Calculated properties

We ran r²SCAN+rVV10 on FeTiAsSe2 (space group Pm) and found that its cell volume per atom is 18.9 A^3/atom.